DFT results

We ran r2SCAN on a Zn atom (bonded to 4 O; 3.73 Å from the defect) at an O vacancy holding one H (charge -1; as H on metal; the missing O was bonded to 2 Ga and 2 Zn; nearest metals Zn at 2.0 Å, Ga at 2.0 Å, Zn at 2.0 Å, Ga at 2.4 Å and Zn at 3.3 Å) in InGaZnO4 in the amorphous phase (remark: such values missed their lab check; a learned potential made the glass; metals trap two of the electrons, and in HSE06 such forms are almost never as stable as charge +1) and found that its ⁶⁷Zn quadrupolar coupling constant C_Q is -17.9 MHz and its quadrupole asymmetry parameter η is 0.65.